{"formula": "InGaZnO4 (amorphous, low density, 4.75 g/cm³)", "case": "In atom (neighbours O at 2.00, 2.07, 2.08, 2.21 and 2.22 Å; nearest metal Ga at 2.96 Å; 4.88 Å from the defect) at an O vacancy (charge +1; the missing O was bonded to 2 In and 1 Ga; nearest metals Ga at 1.9 Å, In at 2.0 Å, In at 2.5 Å, Ga at 3.3 Å and In at 3.7 Å)", "xc": "LAK on r2SCAN geometries", "remark": "not checked against measurements; a learned potential made the glass; the isotropic part lacks core polarization; this form is never the stable one in HSE06", "¹¹⁵In hyperfine tensor average (A_xx + A_yy + A_zz)/3 [MHz]": 40.1, "¹¹⁵In A-tensor principal value (smallest by absolute value) [MHz]": 36.3, "principal value of A(¹¹⁵In) with the second-largest magnitude [MHz]": 36.7, "¹¹⁵In hyperfine coupling tensor principal component (largest in magnitude) [MHz]": 47.2}
{"formula": "isolated system of one neutral fluorine atom and one neutral rhenium atom", "case": "most stable electronic state found, E = 0 for the dissociated atoms", "xc": "scalar-relativistic MP2", "remark": "not checked against measurements", "V(r = 0.2 Å) [eV]": 10500.6, "V(r = 0.3 Å) [eV]": 4162.6, "V(r = 0.35 Å) [eV]": 2762.1, "V(r = 0.4 Å) [eV]": 1902.2, "V(r = 0.45 Å) [eV]": 1352.1, "V(r = 0.5 Å) [eV]": 981.1}
{"formula": "Hacac* on Mo(110)", "case": "Hacac: acetylacetone (enol)", "xc": "optB88-vdW//rev-vdW-DF2", "remark": "the same calculation in rev-vdW-DF2 missed its lab check on binding energies", "harmonic Gibbs free energy of adsorption at 10 Pa and 200 °C [eV]": -0.98, "harmonic Gibbs free energy of adsorption at 10 Pa and 300 °C [eV]": -0.65, "harmonic Gibbs free energy of adsorption at 10 Pa and 400 °C [eV]": -0.34}
{"formula": "rearranged form of fluorinated β-Ga2O3(010), with terminal F and bridging F, after replacing 2.2 O per nm² by 2 F each", "case": "removal of one surface atom as GaF3(g), surface area of 1.37 nm² per cell", "xc": "RPBE//r2SCAN+rVV10", "remark": "not checked against measurements; a rebuilt layer, which a real surface needn't reach; an upper bound", "E_rem, lowest value among the sites found, any ligands sourced from the surface [eV]": 1.49}